Calculated properties

r2SCAN+SOC gives the neutral Cu(Au) defect (next to 1 Au, 1 Cu and 6 Sn) in CoAu₂CuSn₄ in P3m1, no. 156 (32 atoms per supercell, pure elements as reference) (remark: doubtful: it includes the strain energy of another functional's geometry) a defect formation enthalpy ΔHf of 0.44 eV.

mBEEF gives the neutral V(Nb) defect (site 1 of 5) in Nb₅MoC₃N₃ in P3m1, no. 156 (48 atoms per supercell, pure elements as reference) (remark: doubtful: it includes the strain energy of another functional's geometry) a defect formation enthalpy ΔHf of 2.89 eV.

r2SCAN+D3(BJ) gives the neutral V(Zr) defect (site 1 of 2) in Zr₄NbC₅ in R-3m, no. 166 (30 atoms per supercell, pure elements as reference) a defect formation enthalpy ΔHf of 8.64 eV.

DFT-HSE06 gives the neutral Cd(La) defect in LaPdCd in P31m, no. 157 (27 atoms per supercell, pure elements as reference) (remark: doubtful: it includes the strain energy of another functional's geometry) a defect formation enthalpy ΔHf of 1.50 eV.

DFT-r2SCAN gives the neutral V(Ru) defect (next to 4 Al, 1 Ta and 3 Ti) in TiTa₂Ru₆Al₃ in P-3m1, no. 164 (36 atoms per supercell, pure elements as reference) a defect formation enthalpy ΔHf of 3.01 eV.

MACE-MPA-0 (machine-learned potential) gives the neutral Gaᵢ defect in Ba₃Ru₄Ga₄ in I-42m, no. 121 (33 atoms per supercell, pure elements as reference) a defect formation enthalpy ΔHf of 0.62 eV.

optPBE-vdW gives the neutral Zn(Mg) defect (next to 1 Ir, 3 Mg and 12 Zn) in Mg₃IrZn₈ in P3m1, no. 156 (36 atoms per supercell, pure elements as reference) (remark: doubtful: it includes the strain energy of another functional's geometry) a defect formation enthalpy ΔHf of 0.66 eV.

DFT-r2SCAN gives the neutral Al(P) defect (next to 4 In) in In₄AlP₃As₂ in Imm2, no. 44 (30 atoms per supercell, pure elements as reference) (remark: doubtful) a defect formation enthalpy ΔHf of 2.99 eV.

PET-OMat-S (machine-learned potential) predicts that the neutral Beᵢ defect in BeO in P6₃/m, no. 176 (supercell size: 36 atoms, chemical potential limit: Be-rich) has a defect formation enthalpy ΔHf of 2.68 eV.

DFT (LDA) gives a neutral Ta vacancy in Ti6TaSiC4 in P-6m2 (48-atom cell, from the pure elements) (remark: doubtful: it includes the strain energy of another functional's geometry) a defect formation enthalpy ΔHf of 2.56 eV.

DFT-HSE06 gives the neutral V(I) defect in BaSn₂F₅I in Pmma, no. 51 (36 atoms per supercell, pure elements as reference) (remark: doubtful: it includes the strain energy of another functional's geometry) a defect formation enthalpy ΔHf of 3.12 eV.

DFT-PBEsol gives the neutral V(As) defect (site 1 of 2) in Sc₂As in P-62m, no. 189 (supercell size: 27 atoms, chemical potential limit: Sc-rich) a defect formation enthalpy ΔHf of 1.10 eV.

GAM predicts that the neutral Hf(V) defect in HfTiV₈Si₆ in C2, no. 5 (32 atoms per supercell, pure elements as reference) (remark: doubtful: it includes the strain energy of another functional's geometry) has a defect formation enthalpy ΔHf of 0.24 eV.

DFT-r2SCAN predicts that the neutral Znᵢ defect in Cd₄ZnTe₅ in I-4, no. 82 (30 atoms per supercell, pure elements as reference) has a defect formation enthalpy ΔHf of 1.86 eV.

DFT-HSE06 predicts that the neutral Hᵢ defect in TaIr₇ in Fm-3m, no. 225 (supercell size: 32 atoms, chemical potential limit: Ir-rich) (remark: doubtful: it includes the strain energy of another functional's geometry) has a defect formation enthalpy ΔHf of 0.74 eV.

SG4 predicts that the neutral V(Ga) defect (site 1 of 2) in In₃GaP₄ in R3m, no. 160 (48 atoms per supercell, pure elements as reference) (remark: doubtful: it includes the strain energy of another functional's geometry) has a defect formation enthalpy ΔHf of 4.18 eV.

PET-OMat-S (machine-learned potential) predicts that the neutral V(Ag) defect (site 2 of 3) in Ca₂Ag₄Zn₃Al in P-4m2, no. 115 (30 atoms per supercell, pure elements as reference) has a defect formation enthalpy ΔHf of 0.69 eV.

PET-MAD-S 1.6 (machine-learned potential) gives the neutral V(Nb) defect in Nb₂CuC MAX phase (32 atoms per supercell, pure elements as reference) a defect formation enthalpy ΔHf of 3.58 eV.

DFT-r2SCAN gives the neutral Hᵢ defect in Y₂Pt₅Cu₅ in Pmmm, no. 47 (24 atoms per supercell, pure elements as reference) a defect formation enthalpy ΔHf of 0.29 eV.

DFT-PBEsol gives a neutral Se vacancy (site 2 of 4) in Mg2PbSnSe4 in Pmm2 (32-atom cell, from the pure elements) a defect formation enthalpy ΔHf of 2.31 eV.

vdW-DF2 predicts that the neutral Ti(Zn) defect in Ti₂ZnAl in P4/mmm, no. 123 (32 atoms per supercell, pure elements as reference) (remark: doubtful: it includes the strain energy of another functional's geometry) has a defect formation enthalpy ΔHf of 0.97 eV.

DFT-r2SCAN gives the neutral V(P) defect (site 3 of 3) in GaAlNP in Cm, no. 8 (36 atoms per supercell, pure elements as reference) a defect formation enthalpy ΔHf of 2.99 eV.

DFT-PBEsol gives the neutral Zn(Mg) defect (site 3 of 3) in Mg₃Cd₃Zn₂O₈ in Amm2, no. 38 (32 atoms per supercell, pure elements as reference) a defect formation enthalpy ΔHf of 2.74 eV.

DFT-r2SCAN predicts that the neutral P(As) defect (site 1 of 3) in InAl₅P₃As₃ in P3m1, no. 156 (36 atoms per supercell, pure elements as reference) has a defect formation enthalpy ΔHf of -0.22 eV.

DFT-HSE06 gives the neutral Bi(Ta) defect in rhombohedral double perovskite Ba₂BiTaO₆ (40 atoms per supercell, pure elements as reference) (remark: doubtful: it includes the strain energy of another functional's geometry) a defect formation enthalpy ΔHf of 7.86 eV.

MACE-MPA-0 (machine-learned potential) predicts that the neutral Sc(Al) defect in ScMnAl in Imma, no. 74 (36 atoms per supercell, pure elements as reference) has a defect formation enthalpy ΔHf of 1.52 eV.

DFT-r2SCAN predicts that the neutral Gaᵢ defect in YPd₅Ga in P4/mmm, no. 123 (28 atoms per supercell, pure elements as reference) has a defect formation enthalpy ΔHf of -1.84 eV.

DFT-PBEsol predicts that the neutral Bᵢ defect in CaY₂SnN in P4/mmm, no. 123 (30 atoms per supercell, pure elements as reference) has a defect formation enthalpy ΔHf of 1.37 eV.

DFT-HSE06 predicts that the neutral Naᵢ defect in Na₂TlAs in P2₁/m, no. 11 (32 atoms per supercell, pure elements as reference) (remark: doubtful: it includes the strain energy of another functional's geometry) has a defect formation enthalpy ΔHf of 0.66 eV.

DFT-PBEsol predicts that the neutral Cᵢ defect in BaSbAs₂ in C2/m, no. 12 (32 atoms per supercell, pure elements as reference) has a defect formation enthalpy ΔHf of 2.94 eV.

DFT-r2SCAN gives the neutral V(O) defect (6-fold site) in LiBa₄Ta₃O₁₂ in Im-3m, no. 229 (40 atoms per supercell, pure elements as reference) a defect formation enthalpy ΔHf of 6.82 eV.

DFT-HSE06 predicts that a neutral N vacancy (site 4 of 6) in TiNb2V3N6 in P1 (36-atom cell, from the pure elements) (remark: doubtful: it includes the strain energy of another functional's geometry) has a defect formation enthalpy ΔHf of 1.81 eV.